First-principles data

DFT (LDA) run on SSe₂Zn₃ (P3m1, #156), uniaxial [1-100] strain of -0.5% finished: mean electron mass = 0.11 electron masses
DFT-PBE run on cubic perovskite CaCsF₃ (Pm-3m, #221) finished: mean electron mass = 0.46 electron masses